First-principles data

With DFT-PBE, we obtain for T2-MgAl2C2 (P-3m1) (-1.2% biaxial strain in the (0001) plane) a calculated band gap of 1.75 eV.